We ran DFT-r2SCAN on BaPtP (#14) and found that its DOS(E<sub>F</sub>) is 0.043 per eV per atom.
We ran DFT-r2SCAN on Tb₂ErNi₂ (C2/m) and found that its DOS(E<sub>F</sub>) is 0.778 per eV per atom.